Simulation summary

- Ba3SrCo2Pd2N2 (Fmmm): r²SCAN average distance from Ba to its 2 nearest neighbors 2.852 angstrom